Within DFT-PBEsol, AuCu4 (Immm) is found to have a frequency of the lowest Γ-point optical mode (negative values denote imaginary frequencies) of 80.29 cm-1.
Within SevenNet-l3i5 (machine-learned potential), AgCu (P4/mmm) is found to have a frequency of the lowest Γ-point optical mode (negative values denote imaginary frequencies) of 40.79 cm-1.
Within MACE-MPA-0 (machine-learned potential), Al₅P₂AsSb₂ (R3m) is found to have a frequency of the lowest Γ-point optical mode (negative values denote imaginary frequencies) of 45.53 cm-1.
NbFe₃Ga₂ (P-3m1) was studied in DFT-r2SCAN (remark: doubtful), where its frequency of the lowest Γ-point optical mode (negative values denote imaginary frequencies) equals 32.44 cm-1.
Cs₂TlSb (Imm2) was studied in DFT-PBEsol, where its frequency of the lowest Γ-point optical mode (negative values denote imaginary frequencies) equals 34.03 cm-1.
Within PET-OMAD-S (machine-learned potential), Cu₂CdGeS₃Se (Cm) is found to have a frequency of the lowest Γ-point optical mode (negative values denote imaginary frequencies) of 53.39 cm-1.
InGaAl₃P₅ (R3m) was studied in PET-OMat-S (machine-learned potential), where its frequency of the lowest Γ-point optical mode (negative values denote imaginary frequencies) equals 51.02 cm-1.
Y₂PdGe (P2₁/m) was studied in DFT-PBEsol, where its frequency of the lowest Γ-point optical mode (negative values denote imaginary frequencies) equals 76.51 cm-1.
Within DFT-PBEsol, Mg₃RhAg₂ (P4/mmm) is found to have a frequency of the lowest Γ-point optical mode (negative values denote imaginary frequencies) of 80.72 cm-1.
BaAgSbSe₃ (P2₁/m) was studied in MACE-MPA-0 (machine-learned potential), where its frequency of the lowest Γ-point optical mode (negative values denote imaginary frequencies) equals 31.20 cm-1.
Ta₂Ni₅ (Ibam) was studied in EAM (force field), where its frequency of the lowest Γ-point optical mode (negative values denote imaginary frequencies) equals -40.54 cm-1.
Within DFT-PBEsol, Ti3W3Al2 (R32) is found to have a frequency of the lowest Γ-point optical mode (negative values denote imaginary frequencies) of 70.32 cm-1.
Sc3Pt4In (R-3m) was studied in DFT-PBEsol, where its frequency of the lowest Γ-point optical mode (negative values denote imaginary frequencies) equals 41.12 cm-1.
Ti2TaMo6 (C2/m) was studied in PET-MAD-S 1.6 (machine-learned potential), where its frequency of the lowest Γ-point optical mode (negative values denote imaginary frequencies) equals 100.8 cm-1.
Sc₂GaSn₃ (I4₁/amd) was studied in DFT-PBEsol, where its frequency of the lowest Γ-point optical mode (negative values denote imaginary frequencies) equals 44.13 cm-1.
Within PET-OMat-S (machine-learned potential), ZrNiZn₃ (P2₁/m) is found to have a frequency of the lowest Γ-point optical mode (negative values denote imaginary frequencies) of 72.77 cm-1.
HfTiN (P3m1) was studied in PET-OMat-S (machine-learned potential), where its frequency of the lowest Γ-point optical mode (negative values denote imaginary frequencies) equals 159.7 cm-1.
Within DFT-PBEsol, SrZn₂F₆ (C2/m) is found to have a frequency of the lowest Γ-point optical mode (negative values denote imaginary frequencies) of 72.41 cm-1.
Within EAM (force field), Fe₂Pd₈Ag (C2/m) is found to have a frequency of the lowest Γ-point optical mode (negative values denote imaginary frequencies) of 87.81 cm-1.
MgCdZnS₃ (P6₃mc) was studied in DFT-PBEsol, where its frequency of the lowest Γ-point optical mode (negative values denote imaginary frequencies) equals 27.21 cm-1.
Within PET-MAD-S 1.6 (machine-learned potential), Ti5AuIn4 (P4/mmm) is found to have a frequency of the lowest Γ-point optical mode (negative values denote imaginary frequencies) of 40.75 cm-1.
SrLa5In4 (P4/mmm) was studied in DFT-PBEsol, where its frequency of the lowest Γ-point optical mode (negative values denote imaginary frequencies) equals 29.72 cm-1.
Within PET-OMat-S+D3(BJ) (machine-learned potential), Mg₂Ga₂S₂Se₃ (P-3m1) is found to have a frequency of the lowest Γ-point optical mode (negative values denote imaginary frequencies) of 33.22 cm-1.
Within MACE-MPA-0 (machine-learned potential), Ti3IrCo2 (P4/mmm) (remark: doubtful: it relaxed to a cell whose proportions differ from the given one's by over 8%) is found to have a frequency of the lowest Γ-point optical mode (negative values denote imaginary frequencies) of 78.04 cm-1.
Within MACE-MPA-0 (machine-learned potential), Ti₄VBi₂ (I4/mcm) is found to have a frequency of the lowest Γ-point optical mode (negative values denote imaginary frequencies) of 63.04 cm-1.
Within DFT-PBEsol, Pb₄SnS₃Se₂ (Cm) is found to have a frequency of the lowest Γ-point optical mode (negative values denote imaginary frequencies) of 41.01 cm-1.
CrTe₂I (C2/m) was studied in MACE-MPA-0+D3(BJ) (machine-learned potential) (remark: doubtful: it relaxed to a cell whose proportions differ from the given one's by over 8%), where its frequency of the lowest Γ-point optical mode (negative values denote imaginary frequencies) equals 45.83 cm-1.
Within PET-OMat-S (machine-learned potential), NiAg₈ (I4/mmm) is found to have a frequency of the lowest Γ-point optical mode (negative values denote imaginary frequencies) of 78.51 cm-1.
La₂PtAl (R3m) was studied in MACE-MPA-0 (machine-learned potential), where its frequency of the lowest Γ-point optical mode (negative values denote imaginary frequencies) equals 70.76 cm-1.
Within DFT-PBEsol, In5AsSb4 (Cm) is found to have a frequency of the lowest Γ-point optical mode (negative values denote imaginary frequencies) of 35.84 cm-1.
BaCuO₂ (P3₁21) was studied in DFT-PBEsol, where its frequency of the lowest Γ-point optical mode (negative values denote imaginary frequencies) equals 73.42 cm-1.
Within PET-OMat-S (machine-learned potential), Pt₄Cu₃Al (C2/m) is found to have a frequency of the lowest Γ-point optical mode (negative values denote imaginary frequencies) of 75.79 cm-1.